{"compound": "MnN", "space_group": "Fm-3m", "method": "PBEsol", "remark": "not the ground state", "S-wave velocity of the polycrystalline material [km/s]": 4.784, "Debye temperature from elastic wave velocities [K]": 781.5}
{"compound": "CaZnO2", "space_group": "R3m", "system": "R3m order with 38% unlike pairs", "method": "rigid-ion Morse (force field)", "S-wave velocity of the polycrystalline material [km/s]": 3.560, "Debye temperature from elastic wave velocities [K]": 528.4}
{"compound": "ordered AlP0.4As0.6", "space_group": "R3m", "method": "PBEsol", "S-wave velocity of the polycrystalline material [km/s]": 3.619, "Debye temperature from elastic wave velocities [K]": 428.7}
{"compound": "Zn5Se4Te", "space_group": "Imm2", "method": "optB88-vdW", "S-wave velocity of the polycrystalline material [km/s]": 2.180, "Debye temperature from elastic wave velocities [K]": 248.2}
{"compound": "InAlBi2", "space_group": "Amm2", "method": "r2SCAN", "S-wave velocity of the polycrystalline material [km/s]": 1.669, "Debye temperature from elastic wave velocities [K]": 181.2}
{"compound": "Al4NAs3", "space_group": "Pmm2", "method": "PBEsol", "S-wave velocity of the polycrystalline material [km/s]": 3.449, "Debye temperature from elastic wave velocities [K]": 428.7}
{"compound": "InAl2P3", "space_group": "P3m1", "method": "PBEsol", "S-wave velocity of the polycrystalline material [km/s]": 3.497, "Debye temperature from elastic wave velocities [K]": 414.1}
{"compound": "ordered AlAs0.5Sb0.5", "space_group": "P-4m2", "method": "RPBE+D3", "S-wave velocity of the polycrystalline material [km/s]": 2.941, "Debye temperature from elastic wave velocities [K]": 327.2}